r²SCAN gives PtAl35N36 (P3m1) a bulk modulus of 209 GPa.
r²SCAN predicts that Nb3B3C (Cmcm) has a bulk modulus of 287 GPa.
r²SCAN+U gives Zn2WO4 (C2/c) a bulk modulus of 92 GPa.
r²SCAN predicts that Zr2TaRu5B2 (P4/mbm) has a bulk modulus of 264 GPa.
r²SCAN gives orthorhombic PtGe a bulk modulus of 160 GPa.
r²SCAN+U+rVV10 predicts that K3MoCl6 (P2_1/c) has a bulk modulus of 22 GPa.
r²SCAN predicts that Sr2VCl6 (P321) has a bulk modulus of 29 GPa.
r²SCAN+rVV10 gives BaY2Se3 (P-3m1) a bulk modulus of 68 GPa.
r²SCAN+rVV10 gives CaPbSe2 (R-3m) a bulk modulus of 54 GPa.
r²SCAN+rVV10 predicts that Y3Te2 (C2/m) has a bulk modulus of 57 GPa.
r²SCAN+rVV10 gives HfMoN (P4/nmm) a bulk modulus of 274 GPa.
r²SCAN predicts that BaGa2O4 (P6_3) has a bulk modulus of 80 GPa.
r²SCAN gives Ti6SiN4 (Cmcm) a bulk modulus of 222 GPa.
r²SCAN gives Sr7Nb6O21 (R-3) a bulk modulus of 144 GPa.
r²SCAN+rVV10 gives Cu2ZnSiSe2S2 (C2) a bulk modulus of 83 GPa.
r²SCAN gives Y3MnB7 (Cmcm) a bulk modulus of 164 GPa.
r²SCAN predicts that TiV2B4 (Immm) has a bulk modulus of 277 GPa.
r²SCAN+rVV10 gives AgCd2GaSe4 (I-42m) a bulk modulus of 57 GPa.
r²SCAN predicts that DyNiGa5 (P4/mmm) has a bulk modulus of 91 GPa.
r²SCAN+rVV10 predicts that HgSnSe (Cmme) has a bulk modulus of 33 GPa.
r²SCAN predicts that Ag3Au2Sn (Fddd) has a bulk modulus of 108 GPa.
r²SCAN predicts that NdAuIn (P-62m) has a bulk modulus of 86 GPa.
r²SCAN gives Ce2Ni2In (P4/mbm) a bulk modulus of 90 GPa.
r²SCAN+D4 predicts that Bi4Se3S3 (Pmc21) has a bulk modulus of 33 GPa.